First-principles data

* the gas-phase dissociative electron attachment e⁻ + MoCpH(CO)3 → MoCpH(CO)2⁻ + CO: r2SCAN-D4//ωB97X-D3(BJ) (remark: not checked against measurements) minimum energy thermochemically required for the reaction at 0 K 0.46 eV
* isolated Nb⁰–W⁰ atom pair, lowest-lying electronic state obtained: scalar-relativistic r2SCAN energy of the highest occupied orbital at an internuclear distance of 0.35 Å -4.34 eV, energy of the highest occupied orbital at an internuclear distance of 0.4 Å -3.05 eV, energy of the highest occupied orbital at an internuclear distance of 0.45 Å -2.67 eV, energy of the highest occupied orbital at an internuclear distance of 0.5 Å -1.98 eV, energy of the highest occupied orbital at an internuclear distance of 0.6 Å -2.01 eV, energy of the highest occupied orbital at an internuclear distance of 0.7 Å -2.00 eV